First-principles data

a-InGaZnO4 (cooling rate 270 K/ps), O atom (neighbours Ga at 1.88 Å (which has 4 O), Ga at 1.97 Å (5 O), In at 2.24 Å (5 O), In at 2.55 Å (6 O)), defect-free, quenched sample 3, 1 eV broadening, energy scale calibrated to ZnO's measured peak by r2SCAN with a full core hole (remark: not checked against measurements; a learned potential made the glass) → σ_peak (O K-edge absorption, 1st of 3 peaks) 1.11 Mb, oxygen K-edge photoabsorption cross section at peak 2 of 3 0.72 Mb, maximum cross-section of the 3rd of 3 peaks in the O K-edge absorption spectrum 0.37 Mb